Simulation summary

## amorphous InGaZnO4 of low density (5.53 g/cm³), In atom (with a share of the trapped electrons; neighbours O at 2.10, 2.11, 2.48 and 2.49 Å; H at 1.95 Å; nearest metal In at 2.77 Å; 1.43 Å from the defect) at an O vacancy holding one H (charge -1; as H on metal; the missing O was bonded to 2 In and 1 Ga; nearest metals In at 1.4 Å, In at 2.1 Å, Ga at 2.7 Å, Ga at 3.2 Å and Zn at 3.2 Å)
r²SCAN results
remark: not checked against measurements; a learned potential made the glass; it may ionize in a larger cell; metals trap two of the electrons, and in HSE06 such forms are almost never as stable as charge +1; without the cell's charged background, about 0.2 eV higher per unit of positive charge; with the core hole its sign may differ
initial-state In 1s core-level binding energy shift relative to the In average in the defect-free film: 0.10 eV
initial-state In 1s core-level binding energy shift relative to the same atom in the defect-free structure: 0.28 eV